According to HSE, La2NiCuO6 (11-20) (space group R-3) (slab thickness = 5.4 Å) has an ionization potential of 6.93 eV. At the r²SCAN level, the (100) surface of Ga3Al2As2Sb3 (space group I-4m2) (4.2 Å film) (remark: doubtful: the cells may differ in a second way, such as a distortion that only some of them made, so their differences needn't come from the stated change) shows an ionization potential of 5.12 eV. According to LDA, a 2D form of ordered In0.25Ga0.75Se (space group P2/m) (layer count 2) has an ionization potential of 5.73 eV. According to GGA-PBEsol, the (110) surface of In2AlAs3 (space group C2221) (11.3 Å film) has an ionization potential of 4.66 eV. At the r2SCAN+D4 level, Cs2Rb2OAt2 (100) (space group I4/mmm) (slab thickness = 14.2 Å) shows an ionization potential of 2.68 eV. According to TASK, AlBiS2 (110) (space group P2/c) (slab thickness = 9.6 Å) has an ionization potential of 5.39 eV. According to HSE, Cs2IrFCl5 (100) (space group I4mm) (slab thickness = 3.6 Å) has an ionization potential of 6.76 eV. At the r2SCAN+D3(BJ) level, a 2D form of orthorhombic silicon diarsenide (1L nanosheet) shows an ionization potential of 5.50 eV. At the rSCAN level, Al2GeS (110) (space group I-42d) (slab thickness = 9.9 Å) shows an ionization potential of 5.23 eV. According to HSE, MgCd2Hg2S5 (100) (space group Imm2) (slab thickness = 6.2 Å) has an ionization potential of 6.04 eV. According to HSE, MgBeSe2 (010) (space group Cm) (slab thickness = 7.7 Å) has an ionization potential of 6.65 eV. According to SCAN+rVV10, the (11-20) facet of MgCN2 (magnesium carbodiimide) (space group P6_3/mmc) (slab thickness = 4.9 Å) has an ionization potential of 5.17 eV. At the HSE level, SrLaAgSe3 (001) (space group P2_1/m) (slab thickness = 9.7 Å) shows an ionization potential of 5.34 eV. According to HSE06+D3, a 2D form of VPO5 (oxovanadium(V) phosphate) (space group P4/nmm) (1L nanosheet) has an ionization potential of 8.84 eV. At the TASK level, the (100) surface of Sr2HgAsSb (space group Cmc21) (9.2 Å film) shows an ionization potential of 4.18 eV. At the r²SCAN level, the (100) surface of MgHg4Se5 (space group I-4m2) (8.7 Å film) shows an ionization potential of 5.68 eV.